First-principles data

Crystal, Symmetry, Theory, Result
Cu₆Zn₅, Immm, DFT (r2SCAN), permittivity at 633 nm (ε1) -18; permittivity at 633 nm (ε2) 9.4
CaAg₂Te₂, P-3m1, hybrid DFT (HSE06), calculated band gap 1.83 eV